Calculated properties

crystal & symmetry & functional & result \\
\hline
tetragonal Fe$_4$Ni$_{15}$Zn intermetallic & P4/mmm, no. 123 & r2SCAN meta-GGA & avg. Bader vol. (Fe) 10.1 Å^3; avg. Bader vol. (Ni) 11.1 Å^3; avg. Bader vol. (Zn) 10.5 Å^3 \\
monoclinic SrLa$_3$As$_4$ (strontium lanthanum arsenide) & P2/c, no. 13 & r2SCAN+rVV10 & occupied As 4p band center relative to the Fermi level -1.06 eV \\
tetragonal Y$_5$CoRh$_4$ intermetallic & P4/mmm, no. 123 & r2SCAN meta-GGA & reflectivity at 450 nm 38 %; reflectivity at 550 nm 43 %; reflectivity at 633 nm 53 %; reflectivity at 650 nm 54 % \\
tetragonal Co$_4$ZnGa$_3$ intermetallic & P4/mmm, no. 123 & r2SCAN meta-GGA & slope of ln(magnetic moment) vs. ln(volume) 4.09; bulk modulus B 155 GPa \\